CuAlSeS (space group Cc) by r2SCAN -> highest polar longitudinal frequency 473 cm-1
RhSbS (space group P2₁3) by r2SCAN -> highest polar longitudinal frequency 345 cm-1